Q: What does r²SCAN give for HfZrCN (R3m)?
A: The width of hyperbolic range is 0.00 eV and the mean interband ε2 from 800 to 2500 nm is 2.5.

Q: What does r²SCAN give for LaNiCu intermetallic (Pmma)?
A: The width of hyperbolic range is 0.00 eV and the mean interband ε2 from 800 to 2500 nm is 36.